Calculated properties

Within HSE06, the Mo2VO6(001) surface (P4_2/mnm) (8.3 Å film) (remark: doubtful: the cell's symmetry or starting geometry may have kept it from a lower structure) is found to have a net magnetic moment of 0.11 μB per atom.
VMn5Ga4 (P4/mmm) was studied in WC (remark: doubtful), where its net magnetic moment equals 0.85 μB per atom.
Within LDA, an atomically thin sheet of MnS5F (P1) (2 layers) is found to have a net magnetic moment of 0.52 μB per atom.
the TiMnRhCo(110) surface (F-43m) (8.4 Å film) was studied in PBEsol, where its net magnetic moment equals 1.04 μB per atom.
Ba3RuFe2O9 (P-3m1) was studied in r²SCAN+SOC, where its net magnetic moment equals 0.79 μB per atom.
An atomically thin sheet of VSn2Se6 (C2/m) (1 layer) was studied in BEEF-vdW, where its net magnetic moment equals 0.12 μB per atom.
L12 triiron aluminide (Pm-3m) was studied in PBEsol, where its net magnetic moment equals 1.69 μB per atom. As measured, Fe3Al (Fm-3m) has a saturation moment per atom of 1.3 μB.
The (010) surface of CrNiP (Pnma) (3.5 Å film) was studied in r2SCAN (remark: not the ground state), where its net magnetic moment equals 1.31 μB per atom.
A film, in (11-20) orientation, of IrCo2Ni (about 8 Å thick, with Pt for the outermost Co) was studied in r2SCAN, where its net magnetic moment equals 1.06 μB per atom.
HfFeNi4 (R3m) was studied in rVV10, where its net magnetic moment equals 0.60 μB per atom.
the Ir3Co4(11-20) surface (R-3m) (6.6 Å film) was studied in PBEsol, where its net magnetic moment equals 1.07 μB per atom.
the MnFe3Ni(110) surface (I4mm) (7.9 Å film) was studied in r2SCAN, where its net magnetic moment equals 2.68 μB per atom.
Y3IrO7 (C222_1) was studied in r2SCAN (remark: not the ground state), where its net magnetic moment equals 0.18 μB per atom.
Within r²SCAN+SOC, Ti2NiAl3 (P6_3/mmc) is found to have a net magnetic moment of 0.42 μB per atom.
the GdCo2B2C(100) surface (I4/mmm) (3.5 Å film) was studied in r2SCAN, where its net magnetic moment equals 1.53 μB per atom.
Within PBEsol, the (100) surface of UBiTe (P4/nmm) (8.7 Å film) is found to have a net magnetic moment of 0.86 μB per atom.
the Ni5Cu(110) surface (P4/mmm) (6.9 Å film) was studied in PBEsol, where its net magnetic moment equals 0.49 μB per atom.
the rhombohedral vanadium sesquioxide(11-20) surface (7.2 Å film) was studied in r2SCAN (remark: doubtful: the cells may be in different spin or electronic states, so their differences needn't come from the stated change), where its net magnetic moment equals 0.20 μB per atom.
Within r2SCAN, PuMn2Si2 (I4/mmm) is found to have a net magnetic moment of 1.76 μB per atom.
Within r2SCAN, the CoPt2Ni(11-20) surface (R-3m) (8.0 Å film) is found to have a net magnetic moment of 0.95 μB per atom.
Within HSE06, the uranium oxysulfide(100) surface (P4/nmm) (3.7 Å film) is found to have a net magnetic moment of 0.67 μB per atom.
Within PBEsol, FePd4Co3Pt (Cm) is found to have a net magnetic moment of 1.16 μB per atom.
Within HISS, HfU3N4 (Pm-3m) is found to have a net magnetic moment of 0.85 μB per atom.
Within PBEsol, the (101) surface of CrPt (P4/mmm) (10.8 Å film) (remark: not the ground state; doubtful) is found to have a net magnetic moment of 0.32 μB per atom.
Within HSE06, the (010) surface of Ni3Cu (C2/m) (6.2 Å film) (remark: doubtful: the run may have ended in a false, metastable or unconverged electronic or spin state) is found to have a net magnetic moment of 0.61 μB per atom.
Within HSE06, the W4Mn(100) surface (I4/m) (3.4 Å film) is found to have a net magnetic moment of 0.76 μB per atom.
The (010) surface of IrCo (Pnma) (8.4 Å film) was studied in HISS, where its net magnetic moment equals 1.46 μB per atom.
The (100) surface of YFe4As2 (P42/mnm) (10.7 Å film) was studied in PBEsol, where its net magnetic moment equals 0.66 μB per atom.
YMn2PN (Cmcm) was studied in SOGGA, where its net magnetic moment equals 0.66 μB per atom.
Within HSE06, MgZn2-type TiZn2 is found to have a net magnetic moment of 0.49 μB per atom.
Within r2SCAN, Ir10CoNi (Cm) is found to have a net magnetic moment of 0.30 μB per atom.
Ti5Mn4Co (P4/mmm) was studied in r2SCAN (remark: doubtful), where its net magnetic moment equals 0.29 μB per atom.